{"compound": "HfFe₂Al", "space_group": "P4/mmm", "method": "DFT (PBEsol)", "C13 [GPa]": 131.5, "C33 [GPa]": 268.0, "C44 [GPa]": 100.5, "maximum atom-resolved spin moment [μB]": 0.478, "Poisson's ratio ν_H in the Hill approximation": 0.281}